Calculated properties

[DFT (r2SCAN)] RhPd2Be3 (space group P-3m1), (10-13) surface: specific surface energy = 2.35 J m-2
[HSE06, with r²SCAN's spin-orbit correction] Ag2InGaTe2Se2 (space group C2): calculated absorber energy bandgap (E_g) in the photodiode = 1.01 eV